Simulation summary

AM05 predicts that a neutral Ge antisite on the Pt site (5-fold site) in La2Pt3InGe4 [#115] (30-atom supercell) has a DOS within ~0.4 eV of EF of 0.308 states/eV per atom.
GGA-PBEsol gives Ru substituting for Al in Fe3Al [Fm-3m] (1 in 8) a DOS within ~0.4 eV of EF of 1.061 states/eV per atom, an electron spin polarization in an energy window around EF of -11.57 %, a net magnetic moment of the simulation cell (spin only) of 46.47 Bohr magnetons and a largest atomic spin magnetic moment of 2.351 Bohr magnetons.